## rhombohedral ordered PbZr0.5Ti0.5O3 (R3m), interstitial As atom, chemical potentials referenced to the elemental phases
rev-vdW-DF2 with HSE06 band edges results
remark: a lower state may be missing; not checked against measurements
formation energy with Fermi level in mid gap: 3.16 eV
most stable charge with Fermi level in mid gap: 3 e

## N-doped 4H-SiC (P6₃mc, 1.56% of C sites substituted, 7.6×10²⁰ cm⁻³), r2SCAN cell dimensions of the dopant-free crystal, periodic neutral dopants, k site 4-fold coordinated by Si, local point group 3m, spin-orbit effects excluded
TASK on r2SCAN geometries results
remark: the same calculation in HSE06 missed its lab check; another form is close in energy, and other methods may prefer it
computed change in the band gap on doping (between the host-like band edges): -0.064 eV

## Al single atom + V_S(top) in free-standing 1T-HfS2 monolayer, relaxed adsorption geometry, approach from above, periodic sheet of 47 atoms
r2SCAN+rVV10 results
highest filled level relative to the vacuum (on the atom's side): -5.01 eV
lowest empty level relative to the vacuum (on the atom's side): -4.89 eV

## Sc-substituted wurtzite GaN (12.5% cation-site substitution), zero stress, single Ga42Sc6N48 SQS, homogeneous polarization switching via the nonpolar h-BN-like phase
r2SCAN+rVV10 results
volume per cation site (at the transition state): 22.61 Å³
c/a ratio (at the transition state): 1.378
computed band gap (at the transition state): 2.0 eV

## gaseous Be(OH), name: hydroxoberyllium
ωB97M-V//ωB97X-D3(BJ) results
remark: not checked against measurements
vertical ionization energy: 8.23 eV
adiabatic ionization energy: 8.07 eV
vertical electron affinity: 0.78 eV
adiabatic electron affinity: 0.86 eV
anion vertical detachment energy: 0.95 eV

## CaCu5-type YCu5 (P6/mmm)
r2SCAN+SOC results
remark: not checked against measurements
ballistic conductance per area (across the (0001) plane): 0.972 ×10¹⁵ S/m²
ballistic conductance per area (across the (10-10) plane): 0.589 ×10¹⁵ S/m²
ballistic conductance per area (across the (11-20) plane): 0.621 ×10¹⁵ S/m²
ballistic conductance per area (across the (10-11) plane): 0.879 ×10¹⁵ S/m²
ballistic conductance per area (mean over all planes): 0.773 ×10¹⁵ S/m²

## the reaction CH3O* → CH3* + O* on Si-terminated C54-TiSi2(111)
harmonic transition-state theory on optB88-vdW//rev-vdW-DF2 results
remark: the same calculation in rev-vdW-DF2 missed its lab check on barriers
log10 of the forward rate constant in s⁻¹ (200 °C): 0.0
log10 of the forward rate constant in s⁻¹ (300 °C): 2.4
log10 of the forward rate constant in s⁻¹ (400 °C): 4.1

## bilayer of α-In2Se3-type Ga2Se3 (fourfold side up) on α-In2Se3-type Ga2Se3 (fourfold side down) sliding from AbBcA BaCcB to AbBcA CbAaC stacking, anion positions in capital letters, lowest atomic plane first
HSE06-D3(BJ) on r2SCAN+rVV10 geometries results
remark: not checked against measurements
change in the electrostatic potential step (vacuum above minus below): -63.1 mV
switchable 2D polarization (half the magnitude of the change in the vertical dipole per area): 0.279 pC/m

## single gas-phase pair of neutral Cu and Nb atoms, lowest electronic state obtained, classical binary collision, repulsive part of the potential only, energy in the centre-of-mass frame
scalar-relativistic LDA results
remark: not checked against measurements
momentum-transfer cross section (at 100 eV): 3.80 Å²
momentum-transfer cross section (at 300 eV): 2.42 Å²
momentum-transfer cross section (at 1000 eV): 1.38 Å²
momentum-transfer cross section (at 3000 eV): 0.740 Å²

## gas-phase reaction Y(dmae)3 → Y(dmae)2 + dmae, dmae: 2-dimethylaminoethoxo
ωB97M(2)//PBE0-D3(BJ) results
remark: not checked against measurements; the functionals disagree widely
bond dissociation enthalpy at 298 K: 535.2 kJ/mol

## TiF2⁻ + Cl dissociation channel of electron attachment to an isolated TiF2Cl molecule
CCSD(T)//ωB97X-D3(BJ) results
remark: not checked against measurements
thermochemical threshold energy at 0 K: 3.78 eV

## hydrogen interstitial (H_i) in a-In-Ga-Zn-O with In:Ga:Zn = 1:1:2, 162-atom cell, configuration 8
HSE06 (relaxed in HSE06) results
remark: a learned potential made the glass; the activation energy is too high, to judge by measurements
long-range migration barrier from the deepest site (charge +1): 1.13 eV

## amorphous In-Ga-Zn oxide (In:Ga:Zn = 5:1:6), O atom (bonded to 2 In and 2 Zn; 2.63 Å from the defect) at interstitial H (charge -1; as H on metal; nearest metals Zn at 1.9 Å, In at 2.0 Å, In at 2.2 Å, Zn at 3.2 Å and Ga at 3.3 Å)
LAK on r2SCAN geometries results
remark: such values missed their lab check; a learned potential made the glass; usually not the lowest form at this charge
quadrupole coupling C_Q of ¹⁷O: -3.30 MHz

## the aqueous cleavage of the Si-O bond of Si(OSiH3)(OH)2-OSiH3 (a cluster model of SiO2) by water (helped by NH3), 3 further explicit waters, etchant at 1 mol/L, associative path
r2SCAN-D4/SMD//B3LYP-D4 results
remark: this method missed its lab check
Gibbs energy of the reactant complex relative to the separated reactants (25 °C): -0.6 kJ/mol
Gibbs energy of the first transition state relative to the separated reactants (Si-O forms and H transfer, 25 °C): 42.3 kJ/mol
Gibbs energy of the intermediate relative to the separated reactants (adduct, 25 °C): 28.2 kJ/mol
Gibbs energy of the second transition state relative to the separated reactants (Si-O breaks, 25 °C): 57.4 kJ/mol
Gibbs energy of the product complex relative to the separated reactants (25 °C): 3.6 kJ/mol

## hydrolysis of the Ge-Ge bond in GeH2F-GeH3 (a cluster model of germanium) in aqueous solution, associative mechanism, in pure water, 3 extra water molecules treated explicitly
PBE0-D3(BJ)/SMD//B3LYP-D4 results
remark: this method missed its lab check; in ωB97M-V/SMD it lies below a neighboring minimum, so is no barrier from that side
Gibbs energy of the first transition state relative to the separated reactants (Ge-O forms and 2 H transfers, 25 °C): 77.5 kJ/mol
Gibbs energy of the third transition state relative to the separated reactants (H transfer, 25 °C): 128.0 kJ/mol

## amorphous InGaZnO4 with 6.9 OH/nm², reaction O-H* + O-AlCl2* → (O)2AlCl* + HCl (later ligand exchange; following O-H* + AlCl3 → O-AlCl2* + HCl; the grafted Al is bonded to one O and one OH of the surface), 1.16 nm² surface cell
r2SCAN+rVV10 results
remark: this method missed its lab check on barriers; may be largely strain; one patch of a glass that a learned potential made; the products lie above the transition state; the saddle covers only part of the step
activation barrier: 1.02 eV

## reaction of adsorbed Si2H6 with adsorbed F to form adsorbed SiH3SiH2 and adsorbed HF on the Si-terminated (10-12) facet of NbSi2
optB88-vdW//rev-vdW-DF2 results
remark: not checked against measurements
reaction energy (each species adsorbed separately): 0.76 eV

## gas-phase dissociative electron attachment e⁻ + AsPhCl2 → AsPhCl⁻ + Cl
ωB97M-V//ωB97X-D3(BJ) results
remark: not checked against measurements
thermochemical threshold energy at 0 K: 1.56 eV

## gas-phase reaction AlH(CH3)Br → AlH(CH3) + Br
CCSD(T)//PBE0-D3(BJ) results
remark: not checked against measurements
reaction enthalpy at 298 K: 438.8 kJ/mol

## m-HfO2, pair made of a Si atom occupying a Hf lattice site and interstitial O, charge -2, on the O site with 3 Hf at 2.04 to 2.14 Å, atom: O with 3 Hf at 2.03 to 2.32 Å and 4 O at 2.42 to 2.63 Å, part of the defect
r²SCAN results
Bader charge of O (ground state): -1.28 e

## abstraction reaction Zn(C2H5)2 + Cl → Zn(C2H4)(C2H5) + HCl in the gas phase
r2SCAN-D4//ωB97X-D3(BJ) results
reaction enthalpy at 298 K: -60.4 kJ/mol

## the gas-phase dissociative electron attachment e⁻ + MoF3Cl2 → MoF2Cl2 + F⁻
PBE0-D3(BJ)//ωB97X-D3(BJ) results
remark: not checked against measurements
thermochemical threshold energy at 0 K: 0.37 eV

## Si(001) 2×1 surface without co-adsorbates, reaction SiH2* → SiH* + H* (decomposition of an adsorbed fragment; the group's H moves to a surface Si atom that is two bonds from its site) bridging the two atoms of one dimer (Si and Si), 2.36 nm² surface cell
HSE06-D3(BJ)//r2SCAN+rVV10 results
remark: r2SCAN+rVV10 missed its lab check on barriers; the path was followed in a higher electronic state
activation barrier: 1.21 eV
reverse barrier: 1.07 eV

## (111)-oriented bixbyite In2O3 with a clean surface, ligand transfer O* + BBr3 → O-BBr2* + Br*, which hands Br to a top In atom (originally bonded to 5 O), 1.78 nm² surface cell
r2SCAN+rVV10 results
remark: not checked against measurements; a higher saddle may lie on the way; the barrier may be largely the molecule's release from another site; the ligand ends on another atom; the saddle covers only a later part of the step; the saddle covers only part of the step
reverse barrier: 0.02 eV

## [In(H2O)6]³⁺(aq) + C6H4NO2⁻(aq) ⇌ [In(C6H4NO2)(H2O)4]²⁺(aq) + 2 H2O, ligand, in any protonation state: picolinate
ωB97M-V/SMD//B3LYP-D4 with 12 explicit outer waters results
remark: this method missed its lab check; the method's mean absolute error on like measurements is 1.8 log units
log10 of the binding constant at 25 °C: 10.1
standard Gibbs energy of reaction at 25 °C: -57.4 kJ/mol

## the gas-phase reaction Ta(NEt)(OEt)3 → Ta(NEt)(OEt)2 + OEt
a collision-limit estimate on PBE0-D3(BJ) results
remark: not checked against measurements
log10 of an upper bound on the high-pressure rate constant in s⁻¹ (200 °C): -29.2
log10 of an upper bound on the high-pressure rate constant in s⁻¹ (300 °C): -20.4
log10 of an upper bound on the high-pressure rate constant in s⁻¹ (400 °C): -14.3

## orthorhombic ordered Hf0.5Zr0.5O2 (Cmmm), Al atom occupying a Hf lattice site
r2SCAN with HSE06 band edges + a polaron self-interaction correction results
remark: such peaks were too low in GaN; this method missed its lab check on levels
emission peak if radiative (electron capture at charge 0): 3.00 eV

## wurtzite Al0.67Sc0.33N with La on 8.33% of the cation sites, (0001) film at -3% biaxial strain, one quasi-random Al28Sc16La4N48 cell, lowest unconstrained path found for polarization reversal in 48 formula units
HSE06 on r2SCAN+rVV10 geometries results
remark: not checked against measurements
switching barrier: 48.5 meV per formula unit

## Ga1 N1, Ag atom occupying a Ga lattice site, most favourable atomic arrangement for each defect charge
HSE06 results
remark: a doubtful electronic state; it may have changed its form; not checked against measurements
transition level above the valence band top at -2% biaxial strain in the (001) plane (-1/-2): 1.958 eV
transition level above the valence band top at -1% strain under uniaxial stress along [100] in the most favourable orientation (-1/-2): 1.860 eV

## Re_Mo–H_ad defect pair in a free-standing trigonal-prismatic (2H) MoSe2 monolayer
dielectric-dependent range-separated hybrid r2SCAN results
remark: the defect holds the carrier little better than the perfect sheet does; the same atoms are lower as another defect; such values missed their lab check
transition level above valence band (0/-1): 2.53 eV
transition level below conduction band (0/-1): -0.09 eV
transition level relative to the vacuum level (0/-1): -3.46 eV

## entrance-channel complex of the gas-phase CH3CH2OH + c-(OSiH2OSiH2) → CH3CH2OSiH2OSiH2OH reaction, singlet; second reactant: a molecular model of a siloxane ring of two Si; surface modeled: silica
ωB97M-V//ωB97X-D3(BJ) results
remark: not checked against measurements
enthalpy at 298 K relative to the separated reactants: -32.9 kJ/mol

## [Bi(NH3)(OH)(H2O)5]²⁺(aq), distorted pentagonal bipyramidal, singlet
ωB97M-V/SMD//B3LYP-D4 with no outer waters results
HOMO energy: -10.720 eV
LUMO energy (may be a diffuse state): 0.499 eV
continuum solvation energy: -889.5 kJ/mol
dipole moment (about the center of mass): 8.61 D